- non-polar orthorhombic (Pbcn) HfO2 with La on 6.25% of the cation sites and compensating vacancies on 1.56% of the O sites, clamped to the polar phase's (111) plane at +1% biaxial strain, in its own lowest orientation, one quasi-random Hf30La2O63 cell: r2SCAN+rVV10 effective coordination number of La 6.7, mean bond length of La 2.410 Å, effective coordination number of Hf 5.9, mean bond length of Hf 2.093 Å, effective coordination number of O 2.9, mean bond length of O 2.102 Å